{"formula": "cubic LuS(100)/hexagonal FeSn(0001) stack", "xc": "r2SCAN+rVV10", "work of separation [J/m²]": 2.07, "shortest distance across [Å]": 2.62, "contact potential [eV]": -2.41}
{"formula": "CdCl2 on PdSe2", "xc": "r2SCAN+rVV10", "binding energy [meV/Å²]": 10.3, "spacing [Å]": 3.32, "interface dipole [eV]": -0.0764}
{"formula": "R-3m NaYS2(0001) on P4/nmm BaHfN2(001), fit 2", "xc": "r2SCAN+rVV10 with HSE06 band edges", "valence offset (film less substrate) [eV]": -2.40, "conduction offset (film less substrate) [eV]": -1.36}
{"formula": "cubic ZrN(100)/hexagonal WN(101̄0) stack", "xc": "r2SCAN+rVV10", "work of separation [J/m²]": 2.71, "shortest distance across [Å]": 2.21, "contact potential [eV]": -2.93}
{"formula": "tetragonal BaWO₄(001) grown on cubic CoCr₂O₄(100)", "xc": "r2SCAN+rVV10 with HSE06 band edges", "valence offset (film less substrate) [eV]": -1.70, "conduction offset (film less substrate) [eV]": 0.662}
{"formula": "trigonal SrZn₂As₂(101̄1) grown on orthorhombic Cu₂HgSiSe₄(010)", "xc": "r2SCAN+rVV10 with HSE06 band edges", "valence offset (film less substrate) [eV]": 1.33, "conduction offset (film less substrate) [eV]": 1.38}
{"formula": "orthorhombic BaCu₂Se₂(101) grown on trigonal MgI₂(0001)", "xc": "r2SCAN+rVV10 with HSE06 band edges", "valence offset (film less substrate) [eV]": 2.10, "conduction offset (film less substrate) [eV]": -0.346}
{"formula": "I4/mmm Ba2PbO4(001) on Pm-3m BaZrO3(100)", "xc": "r2SCAN+rVV10 with HSE06 band edges", "valence offset (film less substrate) [eV]": 0.153, "conduction offset (film less substrate) [eV]": -2.12}